Crystal & Symmetry & System & Functional & Remark & Average electron effective mass [m0] \\
\hline
Ga$_2$InP$_2$As & Imm2, #44 & - & DFT-PBEsol & - & 0.06 \\
ordered Mg$_{0.75}$Zn$_{0.25}$O & Cmmm, #65 & -2.4% strain along the [010] axis, no transverse cell relaxation & LAK & - & 0.33 \\
LuAgS2 & I41/amd & +1.6% biaxial strain in the (100) plane & DFT-r2SCAN & - & 0.29 \\
Li$_6$Cl$_5$I & Cmmm, #65 & - & DFT-PBEsol & - & 0.43 \\
ordered In$_{0.25}$Sc$_{0.75}$N & P$\bar{6}$m2, #187 & +1.5% shear deformation between [11$\bar{2}$0] and [0001] & r2SCAN+D3(BJ) & - & 0.29 \\
KNaNiF4 & Fmm2 & at 7.5 GPa & DFT-PBE & - & 8.84 \\
Ba2ZrTiO6 & P4mm & - & DFT-PBE & doubtful & 0.73 \\
Rb$_2$Au$_2$I$_5$Cl & Cm, #8 & - & DFT (LDA) & - & 0.23 \\
ordered Hf$_{0.75}$Ti$_{0.25}$O$_2$ & P$\bar{4}$2m, #111 & in the Hf$_3$ZrO$_8$ lattice & revPBE & - & 2.36 \\
Ga$_3$P$_2$As & P3m1, #156 & - & DFT-PBEsol & doubtful & 0.09 \\
PtP2 & Pa-3 & on the lattice of PtAs2 & DFT-PBEsol & - & 0.14 \\
BaSrTi2O6 & P4/mmm & - & DFT-PBEsol & - & 0.57 \\